C12H12N2Te2 (P-1) by LDA -> hole effective mass (harmonic mean over directions) 1.314 m0